Computed values

Q: What does r2SCAN with spin–orbit coupling give for Be₂Si₂As₃P (space group C2)?
A: The intrinsic Seebeck coefficient along the direction of highest electrical conductivity at 600 K is -60 uV/K and the intrinsic Seebeck coefficient along the direction of highest electrical conductivity at 900 K is 9 uV/K.

Q: What does HSE06 with spin–orbit coupling give for CuSnSbSe₃ (space group P2₁/m)?
A: The undoped Seebeck coefficient at 300 K is -112 uV/K, the undoped Seebeck coefficient at 600 K is -23 uV/K and the undoped Seebeck coefficient at 900 K is -9 uV/K.

Task: estimate the HSE06 with spin–orbit coupling result for the silver bismuth tin sulfide AgBiSnS₃ (space group P2₁/m).
Answer: thermopower S at 600 K (undoped, direction of third-highest electrical conductivity) 58 uV/K

Q: What does HSE06 with spin–orbit coupling give for rhombohedral bismuth(III) telluride?
A: The intrinsic a-axis thermopower at 300 K is 4 uV/K and the intrinsic a-axis thermopower at 900 K is -15 uV/K.

Task: estimate the HSE06 with spin–orbit coupling result for the barium lanthanum tin sulfide Ba₂LaSnS₅ (space group Cmc2₁).
Answer: intrinsic a-axis thermopower at 300 K 1 uV/K, intrinsic a-axis thermopower at 600 K 3 uV/K and intrinsic a-axis thermopower at 900 K 4 uV/K

Q: What does r2SCAN with spin–orbit coupling give for C₈H₇CuO₂S (space group Pc)?
A: The undoped Seebeck coefficient at 600 K is 340 uV/K and the undoped Seebeck coefficient at 900 K is 390 uV/K.

Q: What does r2SCAN with spin–orbit coupling give for the bismuth indium oxide Bi₃InO₇ (space group C222₁) (remark: The undoped crystal's own electrons and holes change the coefficient by 10 μV/K or more up to 10¹⁹ per cm³ at 300 K, up to 10²⁰ at 600 K and up to 10²¹ at 900 K, and the second set's often at heavier doping and lower temperature too. Those values hang on the gap, and on giving electrons and holes the same relaxation time. r2SCAN usually makes a gap too narrow. HSE06 gives these bands a gap of 0.39 eV)?
A: The c-axis Seebeck coefficient αc (undoped, T = 300 K) is 64 uV/K and the c-axis Seebeck coefficient αc (undoped, T = 600 K) is 112 uV/K.

Task: estimate the HSE06 with spin–orbit coupling result for Bi₄Te₃Se₃ (space group Cm).
Answer: intrinsic S at T = 900 K along the principal axis with the second-largest σ -60 uV/K

Task: estimate the r2SCAN+U with spin–orbit coupling result for TiGeO₃ (space group I4/m).
Answer: intrinsic a-axis thermopower at 900 K 434 uV/K and c-axis Seebeck coefficient αc (undoped, T = 900 K) -946 uV/K

Task: estimate the HSE06 with spin–orbit coupling result for the strontium silver arsenide SrAgAs (space group P6₃/mmc).
Answer: intrinsic a-axis thermopower at 300 K -268 uV/K, intrinsic a-axis thermopower at 600 K -158 uV/K, intrinsic a-axis thermopower at 900 K -86 uV/K, c-axis Seebeck coefficient αc (undoped, T = 300 K) -364 uV/K, c-axis Seebeck coefficient αc (undoped, T = 600 K) -188 uV/K and c-axis Seebeck coefficient αc (undoped, T = 900 K) -122 uV/K

Task: estimate the HSE06 with spin–orbit coupling result for orthorhombic barium silicide.
Answer: Seebeck coefficient Sb of the undoped material at 600 K -447 uV/K

Task: estimate the HSE06 with spin–orbit coupling result for Bi2Sn4Se7 (space group C2/m).
Answer: intrinsic S at T = 300 K along the principal axis with the second-largest σ -55 uV/K

Task: estimate the HSE06 with spin–orbit coupling result for TlBa₂SbO₆ (space group Fm3̄m).
Answer: undoped Seebeck coefficient at 600 K -654 uV/K and undoped Seebeck coefficient at 900 K -434 uV/K

Task: estimate the HSE06 with spin–orbit coupling result for ZrCuSiP (space group P4/nmm).
Answer: intrinsic a-axis thermopower at 300 K -5 uV/K, intrinsic a-axis thermopower at 600 K -11 uV/K and c-axis Seebeck coefficient αc (undoped, T = 300 K) -1 uV/K

Task: estimate the r2SCAN with spin–orbit coupling result for the barium magnesium antimonide Ba₂Mg₂Sb₃ (space group C2/m) (remark: The undoped crystal's own electrons and holes change the coefficient by 10 μV/K or more up to 10¹⁸ per cm³ at 600 K and up to 10¹⁹ at 900 K, and the second set's often at heavier doping and lower temperature too. Those values hang on the gap, and on giving electrons and holes the same relaxation time. r2SCAN usually makes a gap too narrow. HSE06 gives these bands a gap of 0.68 eV).
Answer: thermopower S at 900 K (undoped, direction of third-highest electrical conductivity) -2 uV/K

Q: What does r2SCAN with spin–orbit coupling give for ZnTe (space group P63mc)?
A: The c-axis Seebeck coefficient αc (undoped, T = 900 K) is -573 uV/K.

Q: What does HSE06 with spin–orbit coupling give for tantalum triselenide (space group P2₁/m)?
A: The intrinsic Seebeck coefficient along the direction of highest electrical conductivity at 900 K is -5 uV/K and the intrinsic S at T = 900 K along the principal axis with the second-largest σ is -29 uV/K.

Task: estimate the HSE06 result for the thallium holmium selenide TlHoSe₂ (space group R3̄m).
Answer: intrinsic a-axis thermopower at 900 K 105 uV/K and c-axis Seebeck coefficient αc (undoped, T = 900 K) 693 uV/K

Q: What does r2SCAN with spin–orbit coupling give for trirutile zinc antimonate?
A: The intrinsic a-axis thermopower at 900 K is -559 uV/K and the c-axis Seebeck coefficient αc (undoped, T = 900 K) is -885 uV/K.

Q: What does HSE06 with spin–orbit coupling give for palladium(IV) oxide (space group Pnnm)?
A: The undoped Seebeck coefficient at 600 K is -440 uV/K and the undoped Seebeck coefficient at 900 K is -410 uV/K.

Task: estimate the HSE06 with spin–orbit coupling result for LaSiP3 (space group P21/c).
Answer: undoped Seebeck coefficient at 600 K -245 uV/K

Task: estimate the r2SCAN with spin–orbit coupling result for the tantalum nickel phosphide TaNiP₂ (space group Pnma) (remark: The undoped crystal's own electrons and holes change the coefficient by 10 μV/K or more up to 10²¹ per cm³ at 300 K, up to 10²¹ at 600 K and up to 10²¹ at 900 K, and the second set's often at heavier doping and lower temperature too. Those values hang on the overlap, and on giving electrons and holes the same relaxation time. r2SCAN can close a real gap).
Answer: c-axis Seebeck coefficient αc (undoped, T = 900 K) 5 uV/K

Q: What does r2SCAN with spin–orbit coupling give for the yttrium tungsten carbide YWC₂ (space group Pnma) (remark: The undoped crystal's own electrons and holes change the coefficient by 10 μV/K or more up to 10²¹ per cm³ at 300 K, up to 10²¹ at 600 K and up to 10²¹ at 900 K, and the second set's often at heavier doping and lower temperature too. Those values, of which some even have their sign reversed, hang on the overlap, and on giving electrons and holes the same relaxation time. r2SCAN can close a real gap. HSE06 gives these bands no gap)?
A: The undoped Seebeck coefficient at 300 K is -1 uV/K, the undoped Seebeck coefficient at 600 K is -1 uV/K and the undoped Seebeck coefficient at 900 K is -4 uV/K.

Task: estimate the r2SCAN with spin–orbit coupling result for RbYTe2 (space group P63/mmc).
Answer: intrinsic a-axis thermopower at 600 K 171 uV/K

Task: estimate the r2SCAN with spin–orbit coupling result for the potassium praseodymium telluride KPrTe₂ (space group R3̄m).
Answer: undoped Seebeck coefficient at 600 K -82 uV/K

Task: estimate the r2SCAN with spin–orbit coupling result for the potassium samarium telluride KSmTe₂ (space group R3̄m).
Answer: intrinsic a-axis thermopower at 600 K 88 uV/K

Task: estimate the HSE06 with spin–orbit coupling result for SnGeTe2 (space group Pnma).
Answer: intrinsic a-axis thermopower at 300 K 515 uV/K, intrinsic a-axis thermopower at 600 K 219 uV/K and intrinsic a-axis thermopower at 900 K 97 uV/K

Q: What does HSE06 with spin–orbit coupling give for In₄Se₃S (space group P6₃mc)?
A: The intrinsic a-axis thermopower at 600 K is -900 uV/K and the intrinsic a-axis thermopower at 900 K is -607 uV/K.

Task: estimate the r2SCAN with spin–orbit coupling result for cadmium(II) sulfide (space group P6₃mc).
Answer: c-axis Seebeck coefficient αc (undoped, T = 900 K) -739 uV/K

Task: estimate the r2SCAN with spin–orbit coupling result for C₁₄H₁₆N₂O₈Zn (space group P1̄).
Answer: undoped Seebeck coefficient at 900 K 489 uV/K

Q: What does r2SCAN with spin–orbit coupling give for InSb₂Se (space group C2/m) (remark: The undoped crystal's own electrons and holes change the coefficient by 10 μV/K or more up to 10¹⁹ per cm³ at 300 K, up to 10²⁰ at 600 K and up to 10²⁰ at 900 K, and the second set's often at heavier doping and lower temperature too. Those values hang on the overlap, and on giving electrons and holes the same relaxation time. r2SCAN can close a real gap. HSE06 gives these bands a gap of 0.17 eV)?
A: The undoped Seebeck coefficient at 900 K is 15 uV/K.

Task: estimate the HSE06 with spin–orbit coupling result for stannite-type copper zinc tin selenide.
Answer: intrinsic a-axis thermopower at 300 K -698 uV/K, intrinsic a-axis thermopower at 600 K -338 uV/K, intrinsic a-axis thermopower at 900 K -218 uV/K, c-axis Seebeck coefficient αc (undoped, T = 300 K) -723 uV/K, c-axis Seebeck coefficient αc (undoped, T = 600 K) -345 uV/K and c-axis Seebeck coefficient αc (undoped, T = 900 K) -212 uV/K